Simulation summary

hexagonal PtMoSe₄ [#187] was studied in rVV10, where its bulk modulus equals 38 GPa.
Within r2SCAN, tetragonal Cu₂Pt₅Pd [#139] is found to have a density of states within about 0.2 eV of the Fermi level of 0.821 states/eV per atom.
Within r2SCAN, rhombohedral Al₅In₂As₄P₃ [#160] (+1% equibiaxial strain in (0001), other strain components zero) is found to have a static dielectric constant of 11.0.
Within rev-vdW-DF2, rhombohedral stannic sulfide [#166] (+1.6% equibiaxial strain in (0001), other strain components zero) is found to have an energy relative to the unstrained cell of 5.362 meV/atom and a mean in-plane stress, positive in tension of 2.225 GPa.